Simulation summary

r²SCAN run on La2Y2Lu2O9 (P3m1), +2.4% strain applied along the [0001] axis finished: effective mass of electrons = 1.90 m₀
GGA-PBEsol run on InAlN2 (P3m1) finished: effective mass of electrons = 0.13 m₀
GGA-PBE run on Ga2SiO5 (Pnnm) finished: effective mass of electrons = 0.35 m₀
PBE+D3(BJ) run on HgZn3S4 (P3m1) finished: effective mass of electrons = 0.13 m₀
GGA-PBE run on Li4BaN2 (I4_1/amd) finished: effective mass of electrons = 0.30 m₀
PBE+D3 run on In5Ga3Se5S3 (Pm) finished: effective mass of electrons = 0.09 m₀
GGA-PBE run on Ba2ZrTiO6 (Fm-3m) finished: effective mass of electrons = 0.64 m₀
GLLB-SC run on GaAlP2 (P3m1) (remark: doubtful) finished: effective mass of electrons = 0.37 m₀
GGA-PBE run on AlGaZnO4 (R3m), +3% uniaxial strain along [11-20] finished: effective mass of electrons = 0.25 m₀
GGA-PBEsol run on HfWO5 (C2), (100) plane strained biaxially by +3.6%, remaining dimensions unchanged finished: effective mass of electrons = 1.84 m₀
GGA-PBE run on LaYAl2O6 (I-42m), -3% biaxial strain in the (001) plane finished: effective mass of electrons = 0.63 m₀
GGA-PBEsol run on potassium hexafluorotitanate (P-3m1), [11-20]–[1-100] shear strain: +1.5% (remark: doubtful) finished: effective mass of electrons = 9.18 m₀
GGA-PBEsol run on Ga2AlAs3 (P63mc) finished: effective mass of electrons = 0.05 m₀
PBE+U run on orthorhombic lanthanum dititanate (Cmc2_1) finished: effective mass of electrons = 2.10 m₀
GGA-PBE run on GeZrTiO6 (P3m1) finished: effective mass of electrons = 1.56 m₀
GGA-PBEsol run on InB2AlP4 (Amm2), +1% uniaxial strain along [001] (remark: doubtful: the gap is so narrow that the bands may be inverted) finished: effective mass of electrons = 0.48 m₀
LDA run on RbLuS2 (R-3m) finished: effective mass of electrons = 0.50 m₀
GGA-PBE run on Ba2BiTaO6 (R-3), +1% strain applied along the [1-100] axis (remark: doubtful: the cells may differ in a second way, such as a distortion that only some of them made, so their differences needn't come from the stated change) finished: effective mass of electrons = 0.49 m₀
LDA run on h-boron nitride, biaxially strained by -3% in the (0001) plane finished: effective mass of electrons = 0.51 m₀
vdW-DF2 run on Ga2Al2SnO8 (C2/m), biaxially strained by -1% in the (001) plane finished: effective mass of electrons = 0.34 m₀
LDA run on Na2WO4 (Fd-3m) finished: effective mass of electrons = 0.53 m₀
GGA-PBEsol run on BiSb5Se9, sheet, +2.4% uniaxial strain in its plane, at right angles to a shortest lattice vector, other dimensions held finished: effective mass of electrons = 0.11 m₀
PBEsol+D3(BJ) run on Ge3Si3N8 (Pm), +1% strain applied along the [001] axis finished: effective mass of electrons = 0.37 m₀
GGA-PBE run on BaSrHfTiO6 (Cm), +2% strain applied along the [001] axis finished: effective mass of electrons = 0.73 m₀